First-principles data

[HISS] monoclinic HfO₂, N_O-Ta_Hf pair, 3-fold Hf-coordinated O site, mean distance 2.08 Å, total magnetic moment 0 μB for q = +2 and 1 μB for q = +1 (remark: one charge is never the lowest (negative U); a lower electronic state was found; the carrier changes its orbital on the way; one vibration describes it poorly; the host also self-traps holes; such barriers missed their lab check, and real ones can be far lower): classical capture barrier from the configuration-coordinate curves (hole capture at charge +1) = 0.25 eV, Marcus capture barrier (hole capture at charge +1) = 0.13 eV
[r2SCAN meta-GGA] diamond cubic Si (space group Fd-3m), Bi on Si's site next to Pt on Si's site, net spin 1 μB at charge 0 and 0 μB at charge -1, in a metastable form at charge -1 (remark: the spin is unsure; such barriers missed their lab check, and real ones can be far lower): classical capture barrier from the configuration-coordinate curves (electron capture at charge 0) = 0.01 eV, Marcus capture barrier (electron capture at charge 0) = 0.01 eV, Marcus capture barrier (hole capture at charge -1) = 1.54 eV
[DD-r2SCAN] zinc-blende CdTe (space group F-43m), interstitial H, net spin 1 μB at charge 0 and 0 μB at charge -1 (remark: one charge is never the lowest (negative U); one vibration describes it poorly; such barriers missed their lab check, and real ones can be far lower): classical capture barrier from the configuration-coordinate curves (electron capture at charge 0) = 0.60 eV
[r2SCAN meta-GGA] rutile TiO₂ (space group P4₂/mnm), Au_Ti defect, net moment 1 μB in the 0 state and 0 μB in the -1 state, metastable atomic configuration in the 0 and -1 states (remark: one charge is never the lowest (negative U); depends on the cell's size; a lower state was found; such barriers missed their lab check, and real ones can be far lower): classical capture barrier from the configuration-coordinate curves (electron capture at charge 0) = 0.07 eV, Marcus capture barrier (electron capture at charge 0) = 0.04 eV
[HSE06 hybrid DFT] beta-Ga₂O₃ (space group C2/m), Au_Ga defect, 6-fold O-coordinated Ga site, mean distance 2.00 Å, total magnetic moment 1 μB for q = -1 and 0 μB for q = -2 (remark: it has rearranged away from the named sites; a lower electronic state was found; one vibration describes it poorly; the host also self-traps holes; such barriers missed their lab check, and real ones can be far lower): classical capture barrier from the configuration-coordinate curves (hole capture at charge -2) = 2.09 eV, Marcus capture barrier (hole capture at charge -2) = 0.48 eV
[r2SCAN meta-GGA] 4H-SiC, P_C-Vac_C pair, at the h site of C and the k site of C, spin moment 0 μB in charge state +1 and 1 μB in charge state 0 (remark: one charge is never the lowest (negative U); from an extrapolated curve; such barriers missed their lab check, and real ones can be far lower): classical capture barrier from the configuration-coordinate curves (electron capture at charge +1) = 0.05 eV, classical capture barrier from the configuration-coordinate curves (hole capture at charge 0) = 0.73 eV
[HISS] Ge, C_Ge-C_Ge pair, total spin moment of 0 μB in the 0 charge state and 1 μB in the -1 charge state (remark: a lower electronic state was found; the pair isn't bound at some charges; one vibration describes it poorly; from an extrapolated curve; such barriers missed their lab check, and real ones can be far lower): classical capture barrier from the configuration-coordinate curves (electron capture at charge 0) = 0.43 eV
[HISS] bixbyite In₂O₃ (space group Ia-3), Hᵢ-Oᵢ pair, overall spin moment 1 μB when the defect charge is +2, 0 μB when it is +1, metastable arrangement when it is +2 (remark: the pair isn't bound at some charges; the host also self-traps holes; such barriers missed their lab check, and real ones can be far lower): classical capture barrier from the configuration-coordinate curves (hole capture at charge +1) = 0.14 eV